Calculations on tetragonal Ca<sub>2</sub>Zn<sub>4</sub>AlGe<sub>3</sub> [P-4m2, No. 115] with r2SCAN yield a number of electrons in occupied 4p states per Ge atom of 4.0 and a band center ε_4p − E<sub>F</sub> of occupied Ge states of -3.23 eV.

Calculations on U3Al2Si3 [I4cm] with r2SCAN yield a number of electrons in occupied 3p states per Si atom of 2.6 and a band center ε_3p − E<sub>F</sub> of occupied Si states of -2.66 eV.